DFT results

2H-carborundum (P6₃mc) / GFN1-xTB (tight binding) / Hill shear modulus 132.9 GPa / modulus of elasticity (Hill average) 327.2 GPa / elastic constant C11 396.5 GPa / elastic constant C12 121.8 GPa / elastic constant C13 80.00 GPa / elastic constant C33 469.3 GPa; vs observed: SiC (phase not stated): shear modulus = 168 GPa (298 K); SiC (α, P63mc): Young's modulus = 466 GPa (ceramic, sintered, Hexoloy)
LuAl₃C₃ (P6₃/mmc), at the lattice parameters of ScAl₃C₃ / DFT (PBEsol) / Hill shear modulus 158.1 GPa / modulus of elasticity (Hill average) 376.2 GPa / elastic constant C11 416.9 GPa / elastic constant C12 119.9 GPa / elastic constant C13 93.04 GPa / elastic constant C33 378.4 GPa
Ca₆BiSbN₂ (Fm3̄m) / DFT-LDA / Hill shear modulus 54.90 GPa / modulus of elasticity (Hill average) 127.4 GPa / elastic constant C11 136.5 GPa / elastic constant C12 25.37 GPa / elastic constant C44 54.46 GPa
In₂AlSb₃ (P3̄m1) / PET-MAD-S 1.6 (machine-learned potential) / Hill shear modulus 24.48 GPa / modulus of elasticity (Hill average) 63.83 GPa / elastic constant C11 86.97 GPa / elastic constant C12 33.28 GPa / elastic constant C13 43.69 GPa / elastic constant C33 72.68 GPa